HISS run on monoclinic HfO₂, Hg dopant on a Hf site (Hg_Hf), net spin 1 μB at charge -3 and 0 μB at charge -4, in a metastable form at charge -3 (remark: one charge is never the lowest (negative U); it has rearranged away from the named sites) finished: total mass-weighted distortion ΔQ (-3/-4) = 6.73 amu^½ Å, maximum ionic displacement between the -3 and -4 charge states = 0.40 Å
HISS run on Si, Y interstitial (Yᵢ), net spin 2 μB at charge +1 and 3 μB at charge 0 (remark: the spin is unsure) finished: total mass-weighted distortion ΔQ (+1/0) = 0.77 amu^½ Å, maximum ionic displacement between the +1 and 0 charge states = 0.04 Å
r2SCAN meta-GGA run on α-quartz SiO2 in P3221, S on O's site next to a vacancy of O, net spin 1 μB at charge -1 and 0 μB at charge -2, in a metastable form at charge -2 (remark: the same atoms are lower as another defect; one charge would lose its carrier to a band) finished: total mass-weighted distortion ΔQ (-1/-2) = 4.41 amu^½ Å, maximum ionic displacement between the -1 and -2 charge states = 0.55 Å
HISS run on beta-Si₃N₄ in #176, Os dopant on a Si site (Os_Si), net spin 0 μB at charge 0 and 1 μB at charge -1 finished: total mass-weighted distortion ΔQ (0/-1) = 2.06 amu^½ Å, maximum ionic displacement between the 0 and -1 charge states = 0.15 Å